Calculated properties

Formula & Symmetry & System & Method & Remark & Result \\
\hline
clean InP(001)-2×4 with mixed dimers & - & reaction H2Se(g) → SeH* + H* (dissociative adsorption; SeH goes to the In atom and H to the P atom) at the two atoms of one dimer (bare In and bare P), 2.77 nm² cell & r2SCAN+rVV10 & this method missed its lab check on barriers & activation barrier (from the adsorbed state) 0.15 eV; transition-state energy (relative to the separated reactants) -0.41 eV; reverse barrier 0.98 eV \\
tetragonal MgZnSe2 & P-4m2, No. 115 & phosphorus interstitial, chemically ordered alloy & DD-RSH-CAM & a lower state may be missing; a further charge may be stable; this method missed its lab check & lowest stable charge -1 e \\
tetragonal titanium dioxide & P4_2/mnm, No. 136 & rutile structure, shear on the (110) plane in the [001] direction, remaining stresses relaxed to zero & DFT (r2SCAN) & - & strain normal to the plane (at 1.4% shear strain) 0.0 % \\
ferroelectric o-phase (Pca21) Hf0.5Zr0.5O2 (001) layer between two grounded Ti (0001) contacts & - & 8-cation-layer ordered-alloy film, hcp Ti coherently strained to it, single domain, atomically abrupt interfaces, cubic fluorite as the polarization reference & RPBE on r2SCAN+rVV10 geometries & the same calculation in HSE06 missed its lab check; the film became distorted at an interface & electron barrier (interface that the polarization points away from) 0.85 eV; electron barrier (interface that the polarization points toward) 0.38 eV; hole barrier (interface that the polarization points away from) 3.27 eV; hole barrier (interface that the polarization points toward) 3.74 eV \\
monoclinic HfO2(001) between Ti3AlC(001) electrodes & - & O atom (bonded to 3 Hf at 2.01 to 2.22 Å; 2.5 Å from the defect's centre; 4.9 Å into the monoclinic HfO2(001) from the electrode's outer plane) at F on O's site (2.7 Å into the monoclinic HfO2(001) from the electrode's outer plane) in a stack & LAK ΔSCF on r2SCAN geometries & atoms' shifts narrowly missed their lab check; one small model of the interface; atoms move off their sites; the stack's own moments are left out; the oxide's binding energies are probably too high & core-level O 1s binding energy (from the Fermi level, calibrated to one measured line) 531.33 eV \\
cubic silver & Fm-3m, No. 225 & silicon substitutional & RPBE on r2SCAN geometries & not checked against measurements & solution energy (against bulk Si) 0.90 eV \\
bare, unpassivated (110) In0.5Ga0.5As & - & surface In atom (bonded to 3 As, and to I of the adsorbate; 0.3 Å below the adsorbate-free surface's top heavy atom) beside reacted SiH2I2 (split into H2ISi (on As) and I (on In)), coverage = 0.69/nm2 & r2SCAN on r2SCAN+rVV10 geometries & the alloy is an ordered stand-in; other products may be lower & Bader charge of In (ground state) 0.88 e; Bader charge of In (with the core hole, counting its charge) 0.97 e \\
α-Al2O3(1-102) (initially bare) at a coverage of 0.8 HBr/nm² & - & simulation cell with a 1.22 nm² cross-section parallel to the surface & HSE06//r2SCAN+rVV10 & - & highest occupied level of the slab's upper half (relative to vacuum) -7.55 eV; lowest unoccupied level of the slab's upper half (relative to vacuum) -1.91 eV \\
Ni interstitial in a-In2O3 & - & charge state +2, averaged over cells & PBEsol on r2SCAN geometries & not checked against measurements; a learned potential made the glass; an electronic state is unsure; charge or spin leaves the guest in some cells & barrier to migrate 10 Å from its lowest site 2.47 eV \\
cubic zinc telluride & F-43m, No. 216 & substitutional iridium impurity at the zinc site, atoms exchanged with reservoirs of the pure elements & rev-vdW-DF2 with HSE06 band edges & not checked against measurements & formation energy with Fermi level in mid gap 3.10 eV; most stable charge with Fermi level in mid gap 0.00 e \\
the aqueous cleavage of the Si-O bond of Si(NH2)3-OSiH3 (a cluster model of silicon oxynitride) by F⁻ with NH4⁺ & - & 3 further explicit waters, etchant at 1 mol/L, its parts already together, associative path & r2SCAN-D4/SMD//B3LYP-D4 & this method missed its lab check; the change with temperature is unreliable; probably overstates the barrier, as another protonated group would leave first & log10 of the Eyring rate per bond in s⁻¹ (80 °C, 1 mol/L of preassociated etchant) 2.4 \\
gaseous CuF(OH) & - & name: fluoro(hydroxo)copper & binary-encounter-Bethe (BEB) theory on G0W0 levels//ωB97X-D3(BJ) & not checked against measurements & peak total electron-impact ionization cross section 6.43 Å²; electron energy at the peak of the ionization cross section 122 eV \\
Ir interstitial in a-Al2SiO5 & - & q = -1, ensemble mean over amorphous models, lowest-energy site in each & DFT (r2SCAN) & a learned potential made the glass & Bader charge of Ir -0.93 e; net spin moment 0.0 μB \\
diamond cubic Si & Fd-3m & Al on Si's site next to In on Si's site, net spin 0 μB at charge 0 and 1 μB at charge -1 & DFT (r2SCAN) & this method missed its lab check & transition level above valence band (0/-1) 0.39 eV; transition level below conduction band (0/-1) 0.38 eV \\
reactant complex of the gas-phase reaction MoCp2 + Si(OH)2(OSiH3)2 → MoH(OSi(OH)(OSiH3)2)Cp2 & - & triplet; second reactant: a molecular model of a geminal silanol; surface modeled: silica & r2SCAN-D4//ωB97X-D3(BJ) & not checked against measurements & enthalpy at 298 K relative to the separated reactants -41.9 kJ/mol \\
orthorhombic Ni5Al3 & Cmmm, No. 65 & randomly distributed Al vacancies, defects on 6.2 out of 100 sites in the crystal or 17% of aluminum positions, ferromagnetic start, no atomic motion, orientational average, majority and minority spins conducting in parallel & PBEsol + Kubo-Greenwood & the extrapolation to zero broadening is over 20% unsure; spin mixing could raise it & residual resistivity 75.5 μΩ cm; residual resistivity per defect concentration 12 μΩ cm per % of sites \\
structurally distorted (100)-oriented cubic TaN with a bare surface & - & F atom (bonded to Ta of the surface) of adsorbed atomic F, coverage = 0.65/nm2 & RPBE ΔSCF on r2SCAN+rVV10 geometries & not checked against measurements; the thin slab distorts; the surface is metastable, as it has a lower form; the slab is probably too thin, so it may be 0.4 eV off & core-level F 1s binding-energy shift (relative to F bonded to H in gaseous HF, after adding the adsorbate-free surface's work function) -6.83 eV \\
amorphous In-Ga-Zn-O (In:Ga:Zn = 1:3:2) & - & Ga atom (with a share of the trapped electrons; neighbours O at 1.89, 1.89 and 1.91 Å; nearest metal Ga at 2.38 Å; 1.74 Å from the defect) at an O vacancy holding one H (charge -1; as H on metal; the missing O was bonded to 2 Ga and 1 Zn; nearest metals Ga at 1.5 Å, Ga at 1.7 Å, Zn at 2.3 Å, Ga at 3.2 Å and Ga at 3.3 Å) & DFT (r2SCAN) & a learned potential made the glass; metals trap two of the electrons, and in HSE06 such forms are almost never as stable as charge +1 & gain of s electrons in the atom's sphere (relative to the same atom without the defect) 0.12 \\
bare Ti(0001) & - & O atom (in CH3O; bonded to C, and to 3 Ti of the surface) of reacted MeOH (split into CH3O (on Ti) and H (on Ti)), coverage 0.84 per nm² & PBEsol ΔSCF on r2SCAN+rVV10 geometries & not checked against measurements; other products may be lower & core-level O 1s binding-energy shift (relative to O bonded to H and C in gaseous MeOH, after adding the adsorbate-free surface's work function) -2.14 eV \\
hydrolysis of the Si–Cl bond in Si(SiH3)3–Cl (a cluster model of halogen-etched silicon) in aqueous solution & - & etchant at 1 mol/L, no additional explicit waters, direct adduct-free path & ωB97M-V/SMD//B3LYP-D4 & this method missed its lab check & Gibbs energy of the reactant complex relative to the separated reactants (25 °C) 13.5 kJ/mol; Gibbs energy of the transition state relative to the separated reactants (Si-O forms, Si-Cl breaks and H transfer, 25 °C) 104.5 kJ/mol; Gibbs energy of the product complex relative to the separated reactants (25 °C) 36.0 kJ/mol \\
amorphous In-Ga-Zn oxide (In:Ga:Zn = 10:1:1) & - & In atom (bonded to 5 O at 2.11 to 2.18 Å), defect-free, quenched sample 7 & r2SCAN with semicore states & such values missed their lab check, which had only other elements; a learned potential made the glass & quadrupole coupling C_Q of ¹¹⁵In 237 MHz \\
amorphous Ga-Zn-O with Ga:Zn = 2:1 & - & O atom (neighbours Ga at 1.85 Å (which has 2 O), Zn at 1.96 Å (4 O), Zn at 2.02 Å (4 O); 3.02 Å from the defect) at an O vacancy holding one H (charge 0; as H on metal; the missing O was bonded to 2 Ga and 1 Zn; nearest metals Zn at 1.7 Å, Ga at 2.1 Å, Ga at 2.5 Å, Ga at 3.0 Å and Ga at 3.2 Å) & LAK on r2SCAN geometries & not checked against measurements; a learned potential made the glass; it may ionize in a larger cell; this form is never the stable one in HSE06 & isotropic ¹⁷O hyperfine coupling -83.0 MHz; principal ¹⁷O hyperfine value (smallest in size) -68.0 MHz; principal ¹⁷O hyperfine value (middle in size) -68.0 MHz; principal ¹⁷O hyperfine value (largest in size) -114 MHz \\
α-quartz silica & P3_221, No. 154 & defect pair of a substitutional tin impurity at the silicon site and a substitutional sulfur impurity at the oxygen site, spin-polarized, total moment 1 μB at charge state +3 and 0 μB at charge state +2, not the lowest-energy structure but a metastable one at charge state +2 & DFT (r2SCAN) & it has rearranged away from the named sites; one charge is never the lowest (negative U); an unsure charge correction; this method missed its lab check & transition level above valence band (+3/+2) 0.80 eV; transition level below conduction band (+3/+2) 5.81 eV \\
rhombohedral lanthanum aluminate & R-3c, No. 167 & substitutional iron impurity at the aluminum site, N↑ − N↓ equivalent to 4 μB at q = +1 and 5 μB at q = 0 & hybrid DFT (HSE06) & such energies were too low in their lab check & vertical emission energy if radiative (electron capture at charge +1) 3.18 eV; vertical photoionization energy (hole release from charge +1) 2.29 eV \\